## orthorhombic Mn₂Co₃Zn₃ (Pmmm, No. 47)
r2SCAN results
spectral width of the indefinite-permittivity range: 0.00 eV
average interband contribution to Im(ε) in the 800–2500 nm range: 32

## orthorhombic Y₆Ru₅Pd (Immm, No. 71)
r2SCAN results
spectral width of the indefinite-permittivity range: 0.00 eV
average interband contribution to Im(ε) in the 800–2500 nm range: 24

## tetragonal WPd₉Cu₂ (P4/mmm, No. 123)
r2SCAN results
spectral width of the indefinite-permittivity range: 0.00 eV
average interband contribution to Im(ε) in the 800–2500 nm range: 63

## SrSnBi2 (P4/mmm)
r2SCAN+rVV10 results
spectral width of the indefinite-permittivity range: 0.00 eV
average interband contribution to Im(ε) in the 800–2500 nm range: 46

## Ca2AlSi (Amm2)
r2SCAN results
spectral width of the indefinite-permittivity range: 0.34 eV
average interband contribution to Im(ε) in the 800–2500 nm range: 8.5

## anti-cotunnite Mg₂Sn
r2SCAN results
spectral width of the indefinite-permittivity range: 0.03 eV
average interband contribution to Im(ε) in the 800–2500 nm range: 12

## tetragonal Ho₅Ni₂Sb (I4/mcm, No. 140)
r2SCAN results
spectral width of the indefinite-permittivity range: 0.00 eV
average interband contribution to Im(ε) in the 800–2500 nm range: 38

## BaAu2Ge2 (P4/nmm)
r2SCAN results
spectral width of the indefinite-permittivity range: 0.00 eV
average interband contribution to Im(ε) in the 800–2500 nm range: 28

## tetragonal SrMgNi₈Sn₄ (I422, No. 97)
r2SCAN results
spectral width of the indefinite-permittivity range: 0.00 eV
average interband contribution to Im(ε) in the 800–2500 nm range: 35

## tetragonal La₂NiPt₃Zn₄ (P4̄m2, No. 115)
r2SCAN results
spectral width of the indefinite-permittivity range: 0.00 eV
average interband contribution to Im(ε) in the 800–2500 nm range: 46

## tetragonal La₃YAu₄ (P4/mmm, No. 123)
r2SCAN results
spectral width of the indefinite-permittivity range: 0.00 eV
average interband contribution to Im(ε) in the 800–2500 nm range: 27

## rhombohedral Ni₃Se₂ (R32, No. 155)
r2SCAN results
spectral width of the indefinite-permittivity range: 0.00 eV
average interband contribution to Im(ε) in the 800–2500 nm range: 45

## rhombohedral LaNiIr₂Al₄ (R3̄m, No. 166)
r2SCAN results
spectral width of the indefinite-permittivity range: 0.00 eV
average interband contribution to Im(ε) in the 800–2500 nm range: 39

## MnNi5As (P4/mmm)
r2SCAN results
spectral width of the indefinite-permittivity range: 0.00 eV
average interband contribution to Im(ε) in the 800–2500 nm range: 39

## hexagonal YCuSi (P6̄m2, No. 187)
r2SCAN results
spectral width of the indefinite-permittivity range: 0.00 eV
average interband contribution to Im(ε) in the 800–2500 nm range: 29

## orthorhombic Y₄Au₃Ga (Pmm2, No. 25)
r2SCAN results
spectral width of the indefinite-permittivity range: 0.00 eV
average interband contribution to Im(ε) in the 800–2500 nm range: 37